With LAK on r2SCAN geometries, we obtain for a Zn atom (bonded to 4 O; 3.90 Å from the defect) at interstitial H (charge -1; as a hydroxyl; nearest metals In at 2.5 Å, Zn at 2.6 Å, In at 2.7 Å, In at 2.7 Å and Zn at 2.8 Å) in amorphous mixed oxide of indium, gallium and zinc in the atomic proportions 1:2:1 (remark: such values missed their lab check; a learned potential made the glass; it may ionize in a larger cell; metals trap two of the electrons, and in HSE06 such forms are almost never as stable as charge +1; includes a lasting rearrangement of the glass) a quadrupole coupling C_Q of ⁶⁷Zn of 21.1 MHz. With RPBE//r2SCAN+rVV10, we obtain for the reaction O-SnCl3* + H2O → O-SnCl2(OH)* + HCl (co-reactant's ligand exchange; following O-H* + SnCl4 → O-SnCl3* + HCl; the grafted Sn is bonded to one O and one OH of the surface) on hydroxylated rutile SnO2 (110) surface with terminal and bridging OH densities of 4.7 and 4.7 nm⁻² respectively (in-plane supercell area 1.29 nm²) (remark: r2SCAN+rVV10 missed its lab check on barriers; sensitive to the slab's thickness) an activation barrier (from the adsorbed state) of 0.82 eV, a transition-state energy (relative to the separated reactants) of 0.76 eV, a reverse barrier (from the adsorbed products) of 0.27 eV and an overall barrier (largest rise from any state to a later one, desorption included) of 0.82 eV.